r2SCAN meta-GGA gives rhombohedral BBrEu2N2 in R-3m, rhombohedral (at a temperature of 600 K) a lattice thermal conductivity of 2.0 W/(m K), an isotopically pure lattice thermal conductivity of 2.0 W/(m K), a lattice thermal conductivity in 100 nm grains of 1.7 W/(m K), a lattice thermal diffusivity of 1.1 mm²/s, an isochoric heat capacity of 1.82 MJ/(m³ K) and a heat capacity weighted anharmonic linewidth percent of frequency of 4.9.

r2SCAN+rVV10 gives orthorhombic GaInS3 in Cmc21, orthorhombic (at a temperature of 600 K) a lattice thermal conductivity of 2.7 W/(m K), an isotopically pure lattice thermal conductivity of 2.7 W/(m K), a lattice thermal conductivity in 100 nm grains of 1.7 W/(m K), a lattice thermal diffusivity of 1.5 mm²/s, an isochoric heat capacity of 1.81 MJ/(m³ K) and a heat capacity weighted anharmonic linewidth percent of frequency of 4.5.

r2SCAN meta-GGA gives ZnInON in Pca21 (at 300 K) a lattice thermal conductivity (a) of 25 W/(m K), a lattice thermal conductivity (b) of 23 W/(m K) and a lattice thermal conductivity (c) of 27 W/(m K).

r2SCAN+rVV10 predicts that Ca3AlSb3 in Pnma (at 300 K) has a lattice thermal conductivity of 1.9 W/(m K), an isotopically pure lattice thermal conductivity of 1.9 W/(m K), a lattice thermal conductivity in 100 nm grains of 1.4 W/(m K), a lattice thermal diffusivity of 1.4 mm²/s, an isochoric heat capacity of 1.35 MJ/(m³ K) and a heat capacity weighted anharmonic linewidth percent of frequency of 1.6.

r2SCAN meta-GGA gives monoclinic Gd3O24Y13 in C2, monoclinic (at a temperature of 300 K) a lattice thermal conductivity (a) of 10 W/(m K), a lattice thermal conductivity (b) of 10 W/(m K) and a lattice thermal conductivity (c) of 10 W/(m K).

r2SCAN meta-GGA predicts that monoclinic Ca6S5Se in C2/m, monoclinic (at a temperature of 300 K) has a lattice thermal conductivity (a) of 10 W/(m K), a lattice thermal conductivity (b) of 10 W/(m K) and a lattice thermal conductivity (c) of 11 W/(m K).

r2SCAN meta-GGA predicts that SmEr3S6 in P21/m (at 300 K) has a lattice thermal conductivity (a) of 2.4 W/(m K), a lattice thermal conductivity (b) of 4.4 W/(m K) and a lattice thermal conductivity (c) of 3.3 W/(m K).

r2SCAN+rVV10 gives orthorhombic SeSr3Te2 in Immm, orthorhombic (at a temperature of 300 K) a lattice thermal conductivity (a) of 6.0 W/(m K), a lattice thermal conductivity (b) of 6.8 W/(m K) and a lattice thermal conductivity (c) of 5.7 W/(m K).

r2SCAN meta-GGA gives orthorhombic Bi2Ir2NbSc in Pmn21, orthorhombic (at a temperature of 600 K) a lattice thermal conductivity of 4.1 W/(m K), an isotopically pure lattice thermal conductivity of 4.1 W/(m K), a lattice thermal conductivity in 100 nm grains of 2.8 W/(m K), a lattice thermal diffusivity of 2.2 mm²/s, an isochoric heat capacity of 1.90 MJ/(m³ K) and a heat capacity weighted anharmonic linewidth percent of frequency of 1.2.

r2SCAN meta-GGA gives hexagonal CuEr3GeS7 in P63, hexagonal (at a temperature of 300 K) a lattice thermal conductivity of 1.8 W/(m K), an isotopically pure lattice thermal conductivity of 1.9 W/(m K), a lattice thermal conductivity in 100 nm grains of 1.3 W/(m K), a lattice thermal diffusivity of 0.98 mm²/s, an isochoric heat capacity of 1.88 MJ/(m³ K) and a heat capacity weighted anharmonic linewidth percent of frequency of 2.2.

r2SCAN meta-GGA predicts that zircon-type BNbO4 (at a temperature of 300 K) has a lattice thermal conductivity (a) of 35 W/(m K), a lattice thermal conductivity (b) of 35 W/(m K) and a lattice thermal conductivity (c) of 46 W/(m K).

r2SCAN+rVV10 predicts that Ga2AlAsTe3 in Cm (at 300 K) has a lattice thermal conductivity of 5.9 W/(m K), an isotopically pure lattice thermal conductivity of 6.0 W/(m K), a lattice thermal conductivity in 100 nm grains of 3.7 W/(m K), a lattice thermal diffusivity of 4.3 mm²/s, an isochoric heat capacity of 1.37 MJ/(m³ K) and a heat capacity weighted anharmonic linewidth percent of frequency of 0.80.